Calculated properties

crystal & symmetry & system & method & result \\
\hline
In1 Sb1 & No. 59 & -0.75% strain applied along the [100] axis & GGA-PBE & DOS near E_F (about ±0.2 eV) 0.424 states/eV per atom; average Fermi velocity 10.18 10⁵ m/s \\
Bi1 Sb3 Se2 Te4 & No. 8 & - & PET-MAD-S 1.6 (machine-learned potential) & volume per atom 33.1 Å³ per atom \\